1. tetragonal Ge2NbTa2(100) slab (space group P4/mbm, tetragonal), 6.8 Å thin film: DFT (r2SCAN) electron work function 4.5 eV
2. Au2NiZn3, slab cut parallel to the (101) plane, ~9 Å thick, indexed on the ordered crystal's axes, outermost Au replaced by Pd: DFT (r2SCAN) electron work function 4.4 eV
3. monoclinic Cu2MgSSe3Si (space group Cm, monoclinic), Cl atom occupying a S lattice site, substituted fraction x = 1/4: hybrid DFT (HSE06) (remark: doubtful: it includes the strain energy of another functional's geometry) energy of substitution 1.2 eV
4. orthorhombic FeMn3Ni6Pt2 (space group Pmm2, orthorhombic), neutral Mn on the Pt site (next to 1 Fe, 3 Mn and 8 Ni), 24-atom supercell, referenced to the pure elements: DFT (r2SCAN) E_form 0.5 eV